Computed values

Compound & Space group & Functional & Theoretical band gap [eV] \\
\hline
Sc3As2S & P63/mmc & r²SCAN & 0.00 \\